Compound & Symmetry & System & Theory & Remark & Result \\
\hline
InAl7N8 & Cm & Gd on Al's site, an ordered alloy, on the 2a site with 4 N neighbours at a mean 1.91 Å & DD-RSH-CAM & - & ZPL (e⁻ capture at q = +1) 4.60 eV; d$_{FC}$ (electron capture, initial charge state +1) 0.62 eV; average phonon energy for electron capture in charge state +1 67 meV; lower-bound Huang-Rhys factor for capture of an electron by the defect with charge +1 9.3; classical electron capture barrier for charge state +1 6.37 eV; emission peak energy for radiative electron capture in charge state +1 3.98 eV \\
the gas-phase ion-pair formation e⁻ + WPhF5 → WPhF4⁺ + F⁻ + e⁻ & - & - & B2GP-PLYP-D3(BJ)//ωB97X-D3(BJ) & not checked against measurements & 0 K thermochemical threshold energy 8.50 eV \\